Calculated properties

| formula | space group | system | method | result |
|---|---|---|---|---|
| W3Rh5 | Amm2 | at 3 gigapascals | r2SCAN | first-shell W bond distance (max.) 2.799 angstrom; relative volume change -0.942 % |
| NbW2Mo9 | Immm | biaxially strained by -1.5% in the (010) plane | r2SCAN | first-shell W bond distance (max.) 2.762 angstrom; lattice strain Δd/d0 of the (010) planes 1.339 % |
| WPdPt | Cmcm | biaxially strained by +3.6% in the (100) plane | r2SCAN | first-shell W bond distance (max.) 2.848 angstrom; lattice strain Δd/d0 of the (100) planes -1.879 % |
| TaW5 | Cmmm | - | r2SCAN | first-shell W bond distance (max.) 2.771 angstrom |